Calculated properties

corundum-type V₂O₃, Hf substituting for vanadium (Hf_{V}), 1 out of 16 by DFT (r2SCAN) (remark: doubtful: two programs disagree under PBEsol) -> substitution energy -2.31 eV
ScSb₃S₆ in P2₁/m, No. 11, In substituting for Sc (In_{Sc}), 1 out of 4 by r2SCAN+D3(BJ) -> substitution energy 4.19 eV
SnSi₆C₂Ge₅ in P1, No. 1, Sb substituting for Ge (Sb_{Ge}) (site 1 of 5), 1 out of 10 by optB88-vdW (remark: doubtful: it includes the strain energy of another functional's geometry) -> substitution energy 1.03 eV
Al6C3N2 in R-3m, Br substituting for C (4-fold site), 1 in 9 by PET-MAD-S 1.6+D3(BJ) (machine-learned potential) -> substitution energy 2.46 eV
In₄AlP₄As in I-4m2, No. 119, Zn substituting for Al (Zn_{Al}), 1 out of 5 by hybrid DFT (HSE06) -> substitution energy 1.66 eV
Cd₇SSe₂Te₄ in Cm, No. 8, In substituting for Cd (In_{Cd}) (site 4 of 7), 1 out of 14 by DFT (PBEsol) -> substitution energy 0.69 eV
Ti₂Ru₃Ni₂Al₃ in P4mm, No. 99, Pd substituting for Ni (Pd_{Ni}) (next to 4 Al, 4 Ni, 2 Ru and 4 Ti), 1 out of 8 by DFT (PBEsol) -> substitution energy -0.34 eV
ScAg3Zn2 in P63/mmc, Zr substituting for Sc, 1 in 6 by hybrid DFT (HSE06) -> substitution energy 0.71 eV
Ga4Al2N5P in Cm, S substituting for P, 1 in 6 by hybrid DFT (HSE06) (remark: doubtful: it includes the strain energy of another functional's geometry) -> substitution energy -0.07 eV
MnBi₂S₄ in P-1, No. 2, Sb substituting for Mn (Sb_{Mn}) (site 2 of 2), 1 out of 4 by DFT (LDA) (remark: not the ground state; doubtful: it includes the strain energy of another functional's geometry) -> substitution energy 1.18 eV
SrRh₂Ga₂ in Cmme, No. 67, Al substituting for Ga (Al_{Ga}) (4-fold site), 1 out of 12 by DFT (PBEsol) -> substitution energy -0.16 eV
Cd₂Hg₂SeTe₃ in P-4m2, No. 115, Zn substituting for Hg (Zn_{Hg}), 1 out of 8 by r2SCAN+D3(BJ)-ATM (remark: doubtful: it includes the strain energy of another functional's geometry) -> substitution energy -0.71 eV
cubic CaSiO₃ perovskite, Hf substituting for Ca (Hf_{Ca}), 1 out of 8 by DFT (PBEsol) (remark: doubtful: the cell's symmetry or starting geometry may have kept it from a lower structure) -> substitution energy 6.32 eV
double perovskite Pb₂CoTeO₆ in C2/m, No. 12, Ga substituting for Co (Ga_{Co}), 1 out of 4 by r2SCAN+rVV10 -> substitution energy -0.61 eV
Ta₈Pt in Fmmm, No. 69, W substituting for Ta (W_{Ta}) (next to 8 Ta), 1 out of 32 by r2SCAN+D3(BJ) (remark: doubtful: it includes the strain energy of another functional's geometry) -> substitution energy -0.19 eV
stannite Cu2ZnSiTe4 in I-42m, Ag substituting for Zn, 1 in 4 by hybrid DFT (HSE06) (remark: doubtful: it includes the strain energy of another functional's geometry) -> substitution energy 1.14 eV